Simulation summary

| Crystal | Symmetry | Theory | Net moment [μB/atom] |
|---|---|---|---|
| TiSeF8 | P41 | r2SCAN+rVV10 | 0.0 |
| Ru2Ge | Pnma | r²SCAN | 0.0 |